Simulation summary

Sn3Te2I2 in C2/m; DFT (r2SCAN); electron effective mass m* 0.23 m0
As2OS2 in P1; HSE06+D3(BJ); electron effective mass m* 0.28 m0
Al5P2As2Sb in I-4m2; DFT (LDA) (remark: doubtful); electron effective mass m* 0.42 m0
KTaF6 in Fm-3m; DFT (PBEsol) (remark: doubtful); electron effective mass m* 7.34 m0
Ba2SnS4 in P21/m; r2SCAN+SOC; electron effective mass m* 0.52 m0
CsNbO3 in R3m; hybrid DFT (HSE06); electron effective mass m* 1.45 m0
Sr3TaN3 in Cmcm; SG4; electron effective mass m* 0.74 m0
La4Se5S in Pm; DFT (PBEsol); electron effective mass m* 0.52 m0
CaZn3SSe3 in P3m1; r2SCAN+D4; electron effective mass m* 0.17 m0
SrTeSO6 in R3; vdW-DF3-opt1; electron effective mass m* 1.08 m0
NaGeSb in P63mc; DFT (r2SCAN) (remark: doubtful: the gap is so narrow that the bands may be inverted); electron effective mass m* 0.24 m0
Zn2TiSe2S2 in Fmm2; DFT (PBEsol); electron effective mass m* 0.56 m0
RbNaAuSb in Ama2; r2SCAN+D4 (remark: doubtful); electron effective mass m* 0.51 m0
K2AuLiS2 in C2/m; DFT (PBEsol); electron effective mass m* 0.60 m0
NaBiSSe in R3m; mTASK; electron effective mass m* 0.29 m0
AlSiO3 in P-31m; HISS; electron effective mass m* 2.49 m0